Task: estimate the WC result for Ba3 Mg1 S9 Ta2 (space group P-3m1) (remark: doubtful: the gap is so narrow that the bands may be inverted).
Answer: hole mass (harmonic mean over directions) 0.545 m_e

Task: estimate the DFT-PBEsol result for O4 Pb2 Ti1 (space group I4/mmm).
Answer: hole mass (harmonic mean over directions) 0.393 m_e

Task: estimate the DFT (r2SCAN) result for K2SnF6 (space group Fm-3m) (on the lattice of Tl2SnF6) (remark: doubtful).
Answer: hole mass (harmonic mean over directions) 4.973 m_e

Task: estimate the DFT (LDA) result for Ca1 O8 Pb1 Y4 (space group F-43m).
Answer: hole mass (harmonic mean over directions) 2.014 m_e